DFT results

Q: What does MACE-MPA-0 (machine-learned potential) give for Sr4CuAuAs2 in P4/mmm (remark: without LO-TO splitting)?
A: The ω_max(Γ) is 127 1/cm.

Q: What does LDA (VWN) give for I in I4/mmm?
A: The average DOS within approximately ±0.2 eV of the Fermi level is 0.513 states/eV per atom.

Q: What does DFT (LDA) give for BiSc2NaO6 in R3?
A: The volume per atom is 12.2 Å3/atom.

Task: estimate the DFT (LDA) result for CuC4N6 in P42/mnm (on the lattice of MnC4N6) (remark: doubtful).
Answer: mh* (harmonic average over directions) 2.577 m₀